Computed values

Q: What does r²SCAN+U give for CuNiO(SO₄) [C2/c, No. 15]?
A: The maximum atomic magnetic moment μ_max is 1.70 Bohr magnetons, the volume magnetization μ0M is 0.00 T and the energy gain of the FM state over the most stable alternative spin configuration is -11.2 meV per magnetic atom.